According to r²SCAN on r²SCAN+rVV10 geometries, an N atom (in CH5InN; bonded to 2 H and In; accepting 2 H bonds from N) of the adsorbed product of the step N-InMe2* + NH3 → N-InMe(NH2)* + CH4 (earlier: InMe3 binds at N-H and loses Me as CH4) on (0001) surface of β-Si3N4 with NH2 and NH coverages of 6.0 and 6.0 nm⁻² (at a coverage of 0.67/nm²) (remark: the product may have lower forms) has a Bader effective charge of nitrogen in the ground state of -1.32 e, a final-state Bader charge of N, including the core-hole charge of -1.20 e and a ΔN_Bader of the adsorbate (core-hole state minus ground state, overestimates charge transfer) of 0.22.

At the r²SCAN+rVV10 level, a top Si atom (originally bonded to 4 O) carrying 3 HCOO (the surface has 3 H on its O atoms) on amorphous SiO2 with 1.4 free OH per nm² (1.45 nm² cell) (remark: a state may be metastable; another bridge of the slab opens too; one patch of a glass that a learned potential made; the site is in a strained three-membered ring; the surface is metastable, as it has a lower form) shows a Si Bader charge of 3.33 e, a combined Bader charge of the ligands of -2.52 e, an outward displacement Δz of the silicon atom of 2.05 angstrom, a shortest bond length between the Si atom and the surface of 1.58 angstrom and a residual coordination number of the Si atom to the surface of 1.

According to transition-state theory on optB88-vdW//r²SCAN+rVV10, (1,3-cyclohexadiene)(p-cymene)ruthenium adsorbed on a full inhibitor layer of (dimethylamino)trimethylsilane (bound by SiMe3(NMe2) → SiC5H14N* + ½ H2; 1.9 per nm²), less one molecule per cell, on clean Ru(0001) surface (1.57 nm² supercell, gas pressure 10 Pa) (remark: not checked against measurements; with estimated vibrations) has a base-10 logarithm of the equilibrium fractional coverage of the intact adsorbate at 250 °C, without reactions of 0.0.

According to GGA-PBEsol, interstitial C at the coincidence interface of tetragonal MoSi2(110) with β-Si3N4(0001) (one solute atom per 0.53 nm², matched at 3:1 surface cells, rotated by 29.9°, Si3N4 strained by 3.1% and 2.8%) (remark: the same calculation in r2SCAN missed its lab check; an idealized interface, with no sites tried inside the Si3N4; the fracture surfaces are metastable; includes a transfer of charge that parted faces wouldn't have) has a change in ideal work of separation per segregant atom, Rice-Wang thermodynamic model, segregant on the Si3N4 fracture surface (negative if embrittling) of 1.36 eV.

At the PBEsol on HSE06 geometries level, a substitutional Cl impurity at the C site in 4H-carborundum (4H polytype, charge 0, spin 1/2, on the hexagonal site of C, about Cs symmetry, nucleus: Si with 3 C at 1.83 Å, 1 Cl at 2.51 Å and 3 Si at 2.63 to 2.64 Å, with the most spin) shows a net unpaired spin inside the atomic Voronoi polyhedron of 0.280 electrons.

At the r²SCAN level, a Zn atom (bonded to 4 O at 1.88 to 2.04 Å) in amorphous indium gallium zinc oxide with an atomic ratio of In:Ga:Zn = 2:1:2 (melt-quench model no. 2, without defects) (remark: such values missed their lab check; a learned potential made the glass) shows an electric quadrupole interaction constant C_Q(⁶⁷Zn) of -22.2 MHz and an electric field gradient asymmetry parameter of 0.62.

At the PW6B95-D3(BJ)//ωB97X-D3(BJ) level, the gas-phase abstraction SiHCl3 + O → SiCl3 + OH shows a reaction enthalpy ΔH_r (298 K) of -50.0 kJ mol⁻¹.

According to r²SCAN, an O atom (neighbours Ga at 1.86 Å (which has 3 O), In at 2.18 Å (5 O), In at 2.19 Å (5 O); 3.08 Å from the defect) at an O vacancy (charge +1; the missing O was bonded to 1 In, 1 Ga and 1 Zn; nearest metals Ga at 1.7 Å, Zn at 2.1 Å, In at 2.4 Å, Zn at 3.0 Å and Ga at 3.5 Å) in amorphous InGaZnO4 (remark: not checked against measurements; a learned potential made the glass; this form is never the stable one in HSE06) has an isotropic component of the ¹⁷O hyperfine tensor of -55.8 MHz, a ¹⁷O HFC tensor principal value of least magnitude of -44.6 MHz, an intermediate-magnitude principal component of the oxygen-17 hyperfine interaction of -44.8 MHz and a principal ¹⁷O HFCC (largest in magnitude) of -77.9 MHz.

At the PBE0-D3(BJ)/SMD//B3LYP-D4 level, the aqueous cleavage of the Si-C bond of Si(OSiH3)3-CH3 (a cluster model of a low-k organosilicate) by OH⁻ (3 further explicit waters, etchant at 1 mol/L, associative path) (remark: this method missed its lab check) shows a complexation free energy at 25 °C (reactant complex minus separated reactants) of 38.2 kJ mol⁻¹, a Gibbs free energy change at 25 °C from the separated reactants to transition state 1 (Si-O bond-forming step) of 68.0 kJ mol⁻¹, a Gibbs free energy of the intermediate (adduct) relative to the separated reactants at 25 °C of 31.0 kJ mol⁻¹, a Gibbs free energy of TS2 (Si–C bond cleavage with H transfer) relative to the separated reactants at 25 °C of 141.9 kJ mol⁻¹ and a ΔG(separated reactants → product complex) at 25 °C of -95.5 kJ mol⁻¹.

According to r²SCAN ΔSCF on HSE06 geometries, an O atom (bonded to 3 Si at 1.74 to 1.80 Å; 0.1 Å from the defect's centre; 3.0 Å into the amorphous Si4O5N2 from the interface) at an N vacancy (charge +1; 3.0 Å into the amorphous Si4O5N2 from the interface) in a stack of Si4O5N2 layer on the (001) surface of silicon (remark: atoms' shifts narrowly missed their lab check; one small model of the interface; atoms move off their sites) has an oxygen 1s binding energy minus its average over the interior of the amorphous Si4O5N2 lacking the defect of 2.18 eV.

According to harmonic transition-state theory on RPBE//rev-vdW-DF2, CH3O(ads) → CH3(ads) + O(ads) on Al3Sc(111) with mixed Al/Sc termination has a decadic logarithm of the forward rate coefficient in s⁻¹ at 200 °C of 4.3, a decadic logarithm of the forward rate coefficient in s⁻¹ at 300 °C of 6.1, a decadic logarithm of the forward rate coefficient in s⁻¹ at 400 °C of 7.3 and a log10 k_b (s⁻¹ per site, unit coverages) at 300 °C of -5.3.

At the harmonic transition-state theory on rev-vdW-DF2 level, the reaction Ti(N(CH3)2)3(Cp)* → Ti(CH3NCH2)(N(CH3)2)2(Cp)* + H* on Si-terminated C54-TiSi2(111) (remark: this method missed its lab check on barriers; the barrier may be too low, as DFT didn't follow the whole path) shows a decadic logarithm of the forward rate coefficient in s⁻¹ at 200 °C of 2.3, a decadic logarithm of the forward rate coefficient in s⁻¹ at 300 °C of 4.1, a decadic logarithm of the forward rate coefficient in s⁻¹ at 400 °C of 5.4, a log10 k_b (s⁻¹ per site, unit coverages) at 300 °C of 5.4 and a log10 of the reactive sticking coefficient at 300 °C of -6.2.

At the r²SCAN on r²SCAN+rVV10 geometries level, the reaction Al-O + CH3OH → Al-OCH3 + H-O of one molecule with one Al-O bond in amorphous-phase Al2O3 (single typical site: bond length 1.77 Å, Al under attack with 5 O neighbors, departing O with 3 Al neighbors and angles to the bond of 127° and 130°) (remark: the same calculation in r2SCAN+rVV10 missed its lab check on reaction energies; a learned potential made the glass; other bonds change too; the search is unsure in glasses with a metal; the molecule splits at another bond first) shows an E(product) − E(empty glass) − E(free molecule) of 2.52 eV.

At the HSE level, BaPd5 [P6/mmm] (at the r2SCAN equilibrium geometry) shows a mean Fermi velocity v_F of 5.18 ×10⁵ m/s.

At the a collision-limit estimate on ωB97M-V//PBE0-D3(BJ) level, the gas-phase reaction ZrCl3I → ZrCl3 + I (remark: not checked against measurements) shows an upper bound on log10(k∞/s⁻¹) at 200 °C of -17.7, an upper bound on log10(k∞/s⁻¹) at 300 °C of -11.7 and an upper bound on log10(k∞/s⁻¹) at 400 °C of -7.5.

At the a collision-limit estimate on ωB97M(2)//PBE0-D3(BJ) with Lindemann falloff level, the gas-phase reaction CH3C(CH2)NH2 → CH2C(CH2)NH2 + H (remark: not checked against measurements) shows a log10 of the upper-bound first-order rate constant (s⁻¹) at 300 °C under 100 Pa of N2 of -18.0.

According to harmonic transition-state theory on r²SCAN+rVV10//rev-vdW-DF2, CH3C(CH2)NC(a) → CH3C(CH2)N(a) + C(a), NiSi(111), Ni/Si termination (remark: the same calculation in rev-vdW-DF2 missed its lab check on barriers; the surface itself rearranges; the barrier may be far too high, as the path may not begin at the reactant's lowest pose) has a decadic logarithm of the forward rate coefficient in s⁻¹ at 200 °C of -1.8, a decadic logarithm of the forward rate coefficient in s⁻¹ at 300 °C of 1.0, a decadic logarithm of the forward rate coefficient in s⁻¹ at 400 °C of 3.0 and a log10 k_b (s⁻¹ per site, unit coverages) at 300 °C of -3.4.

According to RPBE//r²SCAN+rVV10, the reaction MoOCl4 → MoCl4* + O* on bare Ta(110) (1.23 nm² cell) (remark: r2SCAN+rVV10 missed its lab check on barriers; a higher saddle may lie on the way) has an E_TS − E(separated reactants) of -5.30 eV and a largest step barrier relative to a minimum on the path of 0.28 eV.

At the LAK on r²SCAN geometries level, an O atom (bonded to 2 In and 1 Ga at 1.82 to 2.15 Å) (the higher in coupling of 2 such) in amorphous oxide of In and Ga in the atomic ratio 1:2 (melt-quench model no. 2, without defects) (remark: such values missed their lab check; a learned potential made the glass) shows a ¹⁷O quadrupolar coupling constant C_Q of 4.60 MHz.

At the unimolecular rate theory on PBE0-D3(BJ) level, gaseous cyclo[CH2CH2CH2CH2CH2CH2CHCH] (N2 bath gas at 100 Pa, reactant at 10 Pa) (remark: the same calculation in ωB97M-V missed its lab check on main-group rates; faster routes may be missing) shows a log10(k_tot/s⁻¹) for one-step unimolecular decomposition at 100 °C of -23.4, a log10(k_tot/s⁻¹) for one-step unimolecular decomposition at 200 °C of -15.7, a log10(k_tot/s⁻¹) for one-step unimolecular decomposition at 300 °C of -10.7, a log10(k_tot/s⁻¹) for one-step unimolecular decomposition at 400 °C of -7.1 and a T_dec (total one-step unimolecular decomposition rate = 0.01 s⁻¹) of 615 °C.

At the PBE0-D3(BJ)/SMD//B3LYP-D4 with no outer waters level, the aqueous conversion of [Ga(NO2)(H2O)5]²⁺ (octahedral, singlet, ligand bound by 1 O) to [Ga(NO2)(H2O)4]²⁺ (capped octahedral, singlet, ligand bound by 1 N and 2 O) (balanced by liquid water; ligand, in any protonation state: nitrite) (remark: not checked against measurements) shows a standard Gibbs energy difference (products − reactants) at 25 °C of 7.4 kJ mol⁻¹.

At the CCSD(T)//ωB97X-D3(BJ) level, the gas-phase ligand-exchange reaction ZrF4 + Al(CH3)3 → Zr(CH3)F3 + Al(CH3)2F (remark: not checked against measurements) shows a reaction enthalpy ΔH_r (298 K) of 13.8 kJ mol⁻¹.

At the r²SCAN+rVV10 level, the reaction Ti(NMe2)4 → Ti(NMe2)3* + NMe2* (Ti(NMe2)4 = tetrakis(dimethylamido)titanium) on bare W(110) (1.13 nm² cell) (remark: this method missed its lab check on barriers) shows an activation energy from the adsorbed state of 0.54 eV and an E_TS − E(separated reactants) of -3.30 eV.

According to r²SCAN+rVV10, polar orthorhombic (Pca21) ZrO2 with Sc on 6.25% of the cation sites and Ta on 6.25% of the cation sites (unstressed, one Zr28Sc2Ta2O64 SQS, +P to −P along the lowest unconstrained path located, 32 f.u. switched) has a volume per cation site at the transition state of 33.72 Å^3 and a theoretical band-gap energy (at the transition state) of 4.36 eV.

At the PBEsol on r²SCAN+rVV10 geometries level, Sc_Ga–V_N complex at the 180° (21-30) domain wall in wurtzite GaN (IDB* inversion domain boundary, kinks every 2½ unit cells, wall step by motion of these kinks, defect charge +1, positions (0.333, 0.667, 0) and (-0.333, 0.333, 0) in units of the nonpolar parent's lattice vectors, 1 defect per 87 Å² of wall) (remark: not checked against measurements; uncorrected for its images' field, which can attract the wall) shows a defect binding energy at the domain wall, where positive values favor binding of 0.452 eV and an abs(ΔE) between the two domains of 0.001 eV.

According to ωB97X-D3(BJ), gaseous NiI(NH2)⁺ (doublet, rearranged, cation of: amidoiodonickel) (remark: a ground state's spin is unsure) has a vibrational zero-point energy of 0.769 eV, a harmonic frequency of the softest vibrational mode of 113 cm^-1 and a max. harmonic vib. freq. of 3596 cm^-1.

At the r²SCAN+rVV10 on rev-vdW-DF2 geometries level, an ordered monolayer of the phosphonic acid C11H25O4P (R-PO(OH)2 → RPO3H* + ½ H2, R = 11-hydroxyundecyl) on bare Mo(110) surface (3.58 molecules/nm², 1 per cell) (remark: this kind of calculation missed its lab check; such changes were mostly too negative) shows a WF shift vs. uncoated substrate of -2.60 eV.

According to rev-vdW-DF2, the band of the antisymmetric As-H stretch of AsH2 bonded to Ge (one mode per cell) at the reacting site after the step AsH3(g) + H* → AsH2* + H2(g) (at a surface Ge atom) on Ge(111) with a chemisorbed hydrogen overlayer (cell covering 1.2 square nanometres) (remark: the product may have lower forms) has a harmonic frequency of 2076 cm^-1.

According to LAK on r²SCAN geometries, a Zn atom (with a share of the trapped electrons; neighbours O at 1.97, 1.98 and 2.02 Å; nearest metal Zn at 2.34 Å; 3.72 Å from the defect) at interstitial H (charge -1; as a hydroxyl; nearest metals Zn at 2.4 Å, Zn at 2.5 Å, Ga at 2.8 Å, Ga at 2.9 Å and Zn at 2.9 Å) in amorphous indium gallium zinc oxide with an atomic ratio of In:Ga:Zn = 1:3:6 (remark: such values missed their lab check; a learned potential made the glass; it may ionize in a larger cell; metals trap two of the electrons, and in HSE06 such forms are almost never as stable as charge +1) has an electric quadrupole interaction constant C_Q(⁶⁷Zn) of 11.4 MHz and an electric field gradient asymmetry parameter of 0.81.

According to transition-state theory on RPBE//r²SCAN+rVV10, the reaction H* + H* → H2(g) (recombinative desorption) with one atom from each of two neighbouring top atoms that aren't dimerised (SiH-H and GeH-H) on hydrogen-passivated silicon (001) surface with 2×1 periodicity (cell cross-section 2.36 nm² parallel to the surface) (remark: r2SCAN+rVV10 missed its lab check on barriers; a lower path may exist) has a log₁₀ of the first-order rate constant for barrier crossing at 400 °C, in s⁻¹ of -2.9, a log₁₀ of the first-order rate constant for barrier crossing at 600 °C, in s⁻¹ of 0.9, a log₁₀ of the first-order rate constant for barrier crossing at 800 °C, in s⁻¹ of 3.3 and a log₁₀ of the first-order rate constant for barrier crossing at 1000 °C, in s⁻¹ of 4.9.

According to HSE06 on r²SCAN geometries, an ordered alloy formed by replacing 1 out of every 8 N atoms with As in aluminium nitride (AlN) [P63mc] (WZ structure, P3m1 Al8N7As cell, charge state q = 0, tension ∥ [0001], other σ_ij = 0) (remark: on a coarse k-mesh that may miss the band edges) has a band gap at the r2SCAN peak stress (highest occupied to lowest unoccupied level, zero if the solute adds carriers) of 1.95 eV.

According to ωB97X-D3(BJ), gaseous IrMeCl3 (name: trichloro(methyl)iridium) has a widest angle at iridium between two Ir–Cl bonds of 149 degrees.